First-principles data

Formula	Space group	Method	Effective mass of electrons [m_e]
cubic Cs2RbLuF6	Fm-3m	r2SCAN meta-GGA	0.48